1. rhombohedral GeTe, (0001)-plane biaxial strain: -3%, cell clamped out of plane: GGA-PBEsol strain energy 20.25 meV per atom, average of the two in-plane principal stresses (tension taken as positive) -4.338 GPa
2. rhombohedral ZnGeN2 (R-3m), (0001)-plane biaxial strain: -3.6%, cell clamped out of plane: PET-MAD-S 1.6+D3(BJ) (machine-learned potential) strain energy 51.31 meV per atom, average of the two in-plane principal stresses (tension taken as positive) -26.68 GPa
3. tetragonal InBN2 (P-4m2), biaxial ε_∥ = -1%, (001) plane: GGA-PBEsol strain energy 2.432 meV per atom, average of the two in-plane principal stresses (tension taken as positive) -3.750 GPa
4. cubic LiBaF3 (Pm-3m), +2% strain applied along the [001] axis: WC strain energy 1.484 meV per atom, longitudinal stress in uniaxial tension (+) or compression (−) 2.256 GPa
5. B3 ZnO, -1.2% strain applied along the [110] axis: PET-MAD-S 1.6 (machine-learned potential) strain energy 0.647 meV per atom, longitudinal stress in uniaxial tension (+) or compression (−) -1.406 GPa
6. Pd (Fm-3m), -1% biaxial strain in the (001) plane: GFN1-xTB (tight binding) strain energy -0.146 meV per atom, average of the two in-plane principal stresses (tension taken as positive) -0.155 GPa
7. alpha-NaCoO2, biaxial ε_∥ = +1%, (0001) plane: GGA-PBEsol strain energy 1.954 meV per atom, average of the two in-plane principal stresses (tension taken as positive) 3.644 GPa
8. zinc-blende ZnS (F-43m), -1.5% biaxial strain in the (001) plane: PET-OMat-S (machine-learned potential) strain energy 2.677 meV per atom, average of the two in-plane principal stresses (tension taken as positive) -1.423 GPa
9. diamond (C), (001)-plane biaxial strain: +1.6%, cell clamped out of plane: GGA-PBEsol (remark: doubtful) strain energy 10.28 meV per atom
10. antifluorite Na2Se, biaxial ε_∥ = +2%, (001) plane: PBE+D3(BJ) strain energy 3.310 meV per atom, average of the two in-plane principal stresses (tension taken as positive) 1.014 GPa
11. zinc-blende AlAs (F-43m), biaxial ε_∥ = +1.6%, (111) plane: GFN1-xTB (tight binding) strain energy 4.151 meV per atom, average of the two in-plane principal stresses (tension taken as positive) 1.905 GPa
12. trigonal BaAlGeH (P3m1), (0001)-plane biaxial strain: +2%, cell clamped out of plane: r²SCAN strain energy 7.630 meV per atom, average of the two in-plane principal stresses (tension taken as positive) 2.816 GPa
13. B3 AlP, (001)-plane biaxial strain: +2%, cell clamped out of plane: PET-MAD-S 1.6 (machine-learned potential) strain energy 8.853 meV per atom, average of the two in-plane principal stresses (tension taken as positive) 3.331 GPa
14. AlBN2 (Cm), +0.5% biaxial strain in the (001) plane: LDA strain energy 0.677 meV per atom, average of the two in-plane principal stresses (tension taken as positive) 2.671 GPa
15. trigonal ordered Si0.5Ge0.5 (P-3m1), biaxial ε_∥ = +3%, (0001) plane: PBE+D2 strain energy 22.61 meV per atom, average of the two in-plane principal stresses (tension taken as positive) 5.453 GPa
16. AlB2-type ScB2, biaxial ε_∥ = +1.6%, (10-10) plane: CHGNet 0.3.0 (machine-learned potential) strain energy 5.047 meV per atom, average of the two in-plane principal stresses (tension taken as positive) 4.660 GPa
17. rock-salt NaBr (Fm-3m), +1% biaxial strain in the (111) plane: r²SCAN strain energy 0.599 meV per atom, average of the two in-plane principal stresses (tension taken as positive) 0.426 GPa
18. GaAl2P2As (P3m1), +3% biaxial strain in the (0001) plane, other dimensions held: GFN1-xTB (tight binding) strain energy 17.98 meV per atom, average of the two in-plane principal stresses (tension taken as positive) 4.171 GPa
19. β-PdCu, +1% strain applied along the [110] axis: MEAM (force field) strain energy 0.270 meV per atom, longitudinal stress in uniaxial tension (+) or compression (−) 0.714 GPa
20. trigonal ordered In0.5Ga0.5N (P3m1), (0001)-plane biaxial strain: +2.4%, cell clamped out of plane: GFN1-xTB (tight binding) strain energy 9.993 meV per atom, average of the two in-plane principal stresses (tension taken as positive) 4.237 GPa
21. perovskite CsCdF3, (001)-plane biaxial strain: +2%, cell clamped out of plane: r²SCAN strain energy 5.453 meV per atom, average of the two in-plane principal stresses (tension taken as positive) 2.819 GPa
22. rock-salt MgO, biaxial ε_∥ = -1.5%, (001) plane: MACE-MPA-0 (machine-learned potential) strain energy 4.249 meV per atom, average of the two in-plane principal stresses (tension taken as positive) -4.891 GPa
23. rock-salt CaS (Fm-3m), +0.8% biaxial strain in the (001) plane: PBE+D3(BJ) strain energy 1.123 meV per atom, average of the two in-plane principal stresses (tension taken as positive) 1.206 GPa
24. marcasite-type FeSe2, -2% strain applied along the [001] axis: PET-OMat-S (machine-learned potential) strain energy 4.414 meV per atom, longitudinal stress in uniaxial tension (+) or compression (−) -4.253 GPa
25. Zn2SeTe (P-4m2), -1.2% biaxial strain in the (001) plane: Stillinger-Weber (force field) strain energy 2.689 meV per atom, average of the two in-plane principal stresses (tension taken as positive) -1.425 GPa
26. zinc-blende GaAs, (001)-plane biaxial strain: +4.5%, cell clamped out of plane: GGA-PBE strain energy 36.58 meV per atom, average of the two in-plane principal stresses (tension taken as positive) 5.029 GPa
27. BN (F-43m), +3.6% uniaxial strain along [001]: non-SCC DFTB (tight binding) strain energy 15.38 meV per atom, longitudinal stress in uniaxial tension (+) or compression (−) 21.25 GPa
28. wurtzite SiC, biaxial ε_∥ = +1%, (0001) plane: r2SCAN+D4 strain energy 3.837 meV per atom, average of the two in-plane principal stresses (tension taken as positive) 6.144 GPa
29. tetragonal GaAl2N3 (I4/mmm), +2% strain applied along the [100] axis: revTPSS strain energy 4.837 meV per atom, longitudinal stress in uniaxial tension (+) or compression (−) 8.922 GPa
30. cubic Cs2PbCl6 (Fm-3m), biaxial ε_∥ = -2.4%, (001) plane: GGA-PBEsol strain energy 2.200 meV per atom, average of the two in-plane principal stresses (tension taken as positive) -0.500 GPa
31. rhombohedral ordered Sc0.5In0.5N (R3m), +0.75% strain applied along the [11-20] axis: PET-OMat-S (machine-learned potential) strain energy 0.396 meV per atom, longitudinal stress in uniaxial tension (+) or compression (−) 1.081 GPa
32. trigonal ScAl2N3 (P3m1), +3% strain applied along the [0001] axis: MACE-MPA-0 (machine-learned potential) strain energy 8.073 meV per atom, longitudinal stress in uniaxial tension (+) or compression (−) 7.284 GPa